Calculated properties

## monoclinic TlSbF$_4$ [C2]
r2SCAN results
remark: without LO-TO splitting
highest phonon wavenumber at q = 0 (without LO–TO splitting): 514 cm⁻¹